Compound & Symmetry & System & Method & Remark & Result \\
\hline
RuCo$_2$NiSi$_8$ & P2/m & (100) plane strained biaxially by -1.2% & DFT-PBE & - & unit-cell parameter a 6.774 Å; lattice parameter b 3.785 Å; lattice constant c 6.634 Å; mass density 5.200 g cm⁻³; average nearest-neighbor distance ⟨d$_{NN}$⟩ 2.320 Å; shortest bond length from Co to its first coordination sphere 2.281 Å \\
TaWC & P3m1 & - & revPBE & - & DOS within ~0.2 eV of E$_F$ 0.327 states/eV per atom; Fermi velocity averaged over the Fermi surface 6.724 10⁵ m/s \\
ordered WZrS$_{2.5}$Se$_{1.5}$ & P3m1 & - & GFN1-xTB (tight binding) & doubtful: it relaxed to a cell whose proportions differ from the given one's by over 8% & frequency of the lowest Γ-point optical mode (negative values denote imaginary frequencies) 11.30 cm-1 \\
SnBiSbS$_4$ & R3m & - & rVV10 & doubtful & hole effective mass m$_h$* harmonically averaged over directions 0.328 m₀ \\
Na$_3$B$_2$Ta$_2$NbO$_{12}$ & Amm2 & - & DFT-PBEsol & - & hole effective mass m$_h$* harmonically averaged over directions 1.857 m₀ \\
Rh$_3$PtNi$_2$Al$_6$ & P4mm & (001) plane strained biaxially by -2.25% & AM05 & - & mean atomic volume 12.7 A^3/atom \\
ordered TlMg$_{0.5}$Zn$_{0.5}$H$_3$ & Fm$\bar{3}$m & (110) plane strained biaxially by +2.4% & PET-MAD-S 1.6 (machine-learned potential) & - & mean atomic volume 12.7 A^3/atom \\
KInTi$_2$O$_6$ & I$\bar{4}$2m & at 4 GPa & DFT-PBE & - & mean atomic volume 11.4 A^3/atom \\